DFT results

Neutral Vac_Sb in a sheet of MnSbTe (calculated in a cell of 36 atoms) was studied in PBEsol, where its density of states N(E) averaged over approximately E_F ± 0.4 eV equals 0.604 states/eV per atom, its spin polarization around the Fermi energy equals -19.37 %, its cell spin magnetic moment equals 31.03 μ_B and its maximum local spin moment equals 2.969 μ_B.

The (100) surface of TaCoNi [I4mm] (6.2 Å film) was studied in PBEsol, where its mean NN distance equals 2.433 angstrom, its film thickness measured between the outermost atomic centers equals 4.506 angstrom and its minimum nearest-neighbour distance equals 2.359 angstrom.

S substituting for Br (site 1 of 2) in CsYIn2Br6 [R3] (1 in 18) was studied in r²SCAN, where its calculated widest gap in the density of states around E_F equals 1.811 eV and its calculated energy gap between occupied and unoccupied states equals 0.607 eV.

Within PET-OMat-S (machine-learned potential), Ga_Si (site 5 of 5) in PtNi3Si5 [P3m1, trigonal] (1/20 substitution) is found to have a ΔE_sub of 0.24 eV.